Crystal & Symmetry & System & Method & Remark & Result \\
\hline
hexagonal Mg₃Hg & P6₃/mmc & r2SCAN structure & r2SCAN with spin–orbit coupling + Boltzmann transport with a constant mean free path & not checked against measurements & transverse orbital magnetoresistance Δρ/ρ (averaged over three axes, with field times mean free path at 100 T nm) 2.1 %; transverse orbital magnetoresistance Δρ/ρ (averaged over three axes, with field times mean free path at 1000 T nm) 56 %; longitudinal orbital magnetoresistance Δρ/ρ (averaged over three axes, with field times mean free path at 100 T nm) 0.47 %; longitudinal orbital magnetoresistance Δρ/ρ (averaged over three axes, with field times mean free path at 1000 T nm) 9.3 % \\
monoclinic (P21/c) ZrO2 with N on 6.25% of the anion sites and compensating vacancies on 3.12% of the O sites & - & stress-free, Zr32O58N4 cell & PBEsol & - & mean static permittivity (at fixed strain) 20.6; lowest principal static permittivity (at fixed strain) 18.0; middle principal static permittivity (at fixed strain) 21.3; highest principal static permittivity (at fixed strain) 22.4 \\